Calculated properties

ST12 germanium, -1.2% [110] uniaxial strain by GFN1-xTB (tight binding) -> strain energy per atom 0.920 meV per atom, uniaxial normal stress (compression negative) -1.091 GPa
ZrPtS4 in C2/m, +0.75% biaxial strain in the (100) plane by PBE+D3(BJ) -> strain energy per atom 0.897 meV per atom, mean in-plane stress (negative in compression) 1.016 GPa
Nb3Mo3PtAl in R3, +2% uniaxial strain along [0001], other dimensions held by PET-OMAD-S (machine-learned potential) -> strain energy per atom 5.829 meV per atom, uniaxial normal stress (compression negative) 5.752 GPa
trigonal CV2 in P-3m1, (0001) plane strained biaxially by +1.5% by MACE-MPA-0 (machine-learned potential) -> strain energy per atom 5.676 meV per atom, mean in-plane stress (negative in compression) 5.464 GPa
hexagonal HfZr3N4 in P-6m2, (0001) plane strained biaxially by -0.75% by PET-OMat-S (machine-learned potential) -> strain energy per atom 2.276 meV per atom, mean in-plane stress (negative in compression) -4.080 GPa
2H-WSSe in P63mc, strained +1.5% in shear between [1-100] and [11-20] by GFN1-xTB (tight binding) -> strain energy per atom 1.036 meV per atom, stress in shear 1.245 GPa
theta-aluminium oxide, (001) plane strained biaxially by +3% by DFT (PBE) (remark: doubtful) -> strain energy per atom 20.38 meV per atom
tetragonal CeRhCd2In3 in P-4m2, (100) plane strained biaxially by +2% by PET-OMat-S (machine-learned potential) -> strain energy per atom 6.741 meV per atom, mean in-plane stress (negative in compression) 2.100 GPa
orthorhombic Mg3Zn4S3Se4 in Imm2, (001) plane strained biaxially by -1.5% by SevenNet-l3i5 (machine-learned potential) -> strain energy per atom 1.960 meV per atom, mean in-plane stress (negative in compression) -0.908 GPa
trigonal Ga2AlPAs2 in P3m1, (11-20) plane strained biaxially by +1.5% by GFN1-xTB (tight binding) -> strain energy per atom 3.688 meV per atom, mean in-plane stress (negative in compression) 1.740 GPa
orthorhombic Rb2PdTe2 in Immm, (001) plane strained biaxially by -1.5% by DFT (PBE) -> strain energy per atom 2.898 meV per atom, mean in-plane stress (negative in compression) -0.853 GPa
rhombohedral Hf5C2N3 in R-3m, (0001) plane strained biaxially by -2.4% by MACE-MPA-0 (machine-learned potential) -> strain energy per atom 25.18 meV per atom, mean in-plane stress (negative in compression) -14.56 GPa
tetragonal MgSn5O6 in P4mm, +3% equibiaxial strain in (001), other strain components zero by rev-vdW-DF2 -> strain energy per atom 15.71 meV per atom, mean in-plane stress (negative in compression) 4.644 GPa
cubic NiS (nickel monosulfide) in Fm-3m, (001) plane strained biaxially by -0.5% by WC (remark: doubtful: it includes the strain energy of another functional's geometry) -> strain energy per atom 1.199 meV per atom
FeSi-type cobalt monosilicide, (001) plane strained biaxially by +0.5% by PET-OMat-S (machine-learned potential) -> strain energy per atom 0.645 meV per atom, mean in-plane stress (negative in compression) 1.899 GPa
LaAlO3 in I4/mcm, +3% uniaxial strain along [001] by RPBE -> strain energy per atom 6.158 meV per atom, uniaxial normal stress (compression negative) 6.119 GPa